Simulation summary

According to r2SCAN+rVV10, C11H14N2O2 (space group C2/c, monoclinic) has an avg. Bader vol. (C) of 8.1 Å3, an avg. Bader vol. (H) of 5.7 Å3, an avg. Bader vol. (O) of 17.0 Å3 and an avg. Bader vol. (N) of 21.5 Å3. According to r2SCAN+U, FeSO4·2H2O (space group Pccn) has an avg. Bader vol. (Fe) of 9.6 Å3, an avg. Bader vol. (H) of 2.0 Å3, an avg. Bader vol. (S) of 3.4 Å3 and an avg. Bader vol. (O) of 15.1 Å3. According to r2SCAN, Eu3GaO6 (space group Cmc21, orthorhombic) has an avg. Bader vol. (Eu) of 15.1 Å3, an avg. Bader vol. (Ga) of 9.4 Å3 and an avg. Bader vol. (O) of 14.3 Å3. At the r2SCAN level, KSrPtO3 (space group C2/m, monoclinic) shows an avg. Bader vol. (K) of 18.8 Å3, an avg. Bader vol. (Sr) of 16.3 Å3, an avg. Bader vol. (Pt) of 18.7 Å3 and an avg. Bader vol. (O) of 14.3 Å3. According to r2SCAN, Rb5AuO (space group C2/c) has an avg. Bader vol. (Rb) of 45.2 Å3, an avg. Bader vol. (Au) of 63.4 Å3 and an avg. Bader vol. (O) of 23.1 Å3. According to r2SCAN, Y2Ru3Ge (space group R-3m, rhombohedral) has an avg. Bader vol. (Y) of 14.7 Å3, an avg. Bader vol. (Ru) of 20.0 Å3 and an avg. Bader vol. (Ge) of 17.4 Å3. According to r2SCAN, AuZn15 (space group P-6m2, hexagonal) has an avg. Bader vol. (Au) of 20.4 Å3 and an avg. Bader vol. (Zn) of 13.9 Å3. According to r2SCAN, BaPt5Si3 (space group Cmcm, orthorhombic) has an avg. Bader vol. (Ba) of 24.0 Å3, an avg. Bader vol. (Pt) of 20.7 Å3 and an avg. Bader vol. (Si) of 11.0 Å3. At the r2SCAN level, Sc2MgRh4In (space group P4/mmm, tetragonal) shows an avg. Bader vol. (Sc) of 9.8 Å3, an avg. Bader vol. (Mg) of 5.3 Å3, an avg. Bader vol. (Rh) of 21.8 Å3 and an avg. Bader vol. (In) of 15.8 Å3. At the r2SCAN+rVV10 level, C10H6O6 (space group C2/c, monoclinic) shows an avg. Bader vol. (C) of 9.1 Å3, an avg. Bader vol. (H) of 4.3 Å3 and an avg. Bader vol. (O) of 15.7 Å3. At the r2SCAN level, La3Al (space group Pmmn, orthorhombic) shows an avg. Bader vol. (La) of 29.7 Å3 and an avg. Bader vol. (Al) of 33.8 Å3. According to r2SCAN+rVV10, Bi2Te (space group I41/amd) has an avg. Bader vol. (Bi) of 32.1 Å3 and an avg. Bader vol. (Te) of 40.0 Å3.